DFT results

crystal; space group; system; theory; near-Fermi-level density of states (DOS, window half-width ≈ 0.2 eV) [states/eV per atom]
W₂MoSi₆; C2/m; (100)-oriented surface, film thickness 17.8 Å; PBE; 0.255